crystal  symmetry  case  method  remark  result
HfCl4 adsorbed on an α-cristobalite SiO2(101) slab carrying 4.9 Si-CH3 per nm²  -  non-dissociative adsorption, θ = 0.61 nm⁻²  rev-vdW-DF2//r²SCAN+rVV10  not checked against measurements  adsorbate binding energy Eb (more negative = stronger binding) -0.28 eV
B19 MoIr  Pmma  r2SCAN structure, axes b < a < c  r²SCAN + spin-orbit coupling + Boltzmann transport with a constant relaxation time  the same calculation in r2SCAN missed its lab check on Hall coefficients for a constant mean free path  ordinary Hall coefficient for B ∥ a and ωcτ ≪ 1 at 295 K (RH < 0 for electrons) 2.07 ×10⁻¹⁰ m³/C; ordinary Hall effect (OHE) coefficient in a weak b-axis magnetic field at 295 K (negative for electrons) 2.66 ×10⁻¹⁰ m³/C; ordinary Hall coefficient R0 in the low-field limit (T = 295 K, H ∥ c, negative for electrons) 1.03 ×10⁻¹⁰ m³/C; direction-averaged ordinary low-field Hall coefficient RH at 295 K (negative for electrons) 1.92 ×10⁻¹⁰ m³/C
LiHg3  P63/mmc  r2SCAN structure  PBEsol + Boltzmann transport with a constant relaxation time  the same calculation in r2SCAN missed its lab check on Hall coefficients for a constant mean free path  ordinary Hall coefficient for B ∥ a and ωcτ ≪ 1 at 295 K (RH < 0 for electrons) -1.34 ×10⁻¹⁰ m³/C; ordinary Hall coefficient R0 in the low-field limit (T = 295 K, H ∥ c, negative for electrons) -1.76 ×10⁻¹⁰ m³/C; direction-averaged ordinary low-field Hall coefficient RH at 295 K (negative for electrons) -1.48 ×10⁻¹⁰ m³/C
the aqueous conversion of [Cd(NH2OH)(H2O)5]²⁺ (octahedral, singlet, ligand bound by 1 amine N, protonated at O on N) to [Cd(NH2OH)(H2O)6]²⁺ (pentagonal bipyramidal, singlet, ligand bound by 1 amine N, protonated at O on N)  -  balanced by liquid water; ligand, in any protonation state: hydroxylamine  LC-ωPBE-D3(BJ)/SMD//B3LYP-D4 with no outer waters  not checked against measurements  standard-state Gibbs free energy change (25 °C) 17.7 kJ/mol
otherwise H-covered Si(001)-2×1  -  reaction SiH2Cl* + H* → SiH2* + HCl(g) (elimination from an adsorbed fragment; the group's Cl leaves with the other site's H, and its Si atom bonds to that site) at neighbouring atoms of two dimers in one row (Ge-SiH2Cl and Ge-H), 2.36 nm² cell  r²SCAN+rVV10  not checked against measurements  reaction barrier referenced to the starting point of the path 2.68 eV; reverse barrier from the adsorbed products 0.99 eV
Σ5 (001) twist grain boundary in bcc Mo  -  -  DFT-r2SCAN  -  radius of the largest empty sphere, measured to the nearest atom center 2.09 Å
bare m-WO3(001) with adsorbed TiCl4  -  non-dissociative adsorption, θ = 0.92 nm⁻²  rev-vdW-DF2//r²SCAN+rVV10  not checked against measurements  adsorbate binding energy Eb (more negative = stronger binding) -0.85 eV
ligand-transfer intermediate in the gas-phase reaction AlH(CH3)2 + AlI3 → Al(CH3)2I + AlHI2  -  singlet state, after bond formation but before bond cleavage  ωB97X-D3(BJ)  -  entropy with respect to the infinitely separated reactants (298 K, 1 bar) -171.3 J/(mol K); length of the additional Al–Al bond between the two reactants 2.84 Å; Mayer bond order for the extra Al-Al bond linking the two reactants 0.20; sum of Hirshfeld charges on the atoms of the first reactant 0.01 e